Simulation summary

1. Ir(111) with a quarter monolayer of O adsorbed at fcc hollows in a (2×2) pattern, surface Ir atom (bonded to 9 Ir, and to O of the adsorbate; 1.2 Å below the adsorbate-free surface's top heavy atom; Ir-Ir 2.66 to 2.77 Å, Ir-adsorbate O 1.98 Å) beside reacted acetic acid (split into C2H3O (on Ir and O) and OH (on Ir)), surface coverage 0.98 nm⁻²: r2SCAN on r2SCAN+rVV10 geometries (remark: other products may be lower) Bader charge of Ir (ground state) 0.30 e, Bader charge of Ir (with the core hole, counting its charge) 0.11 e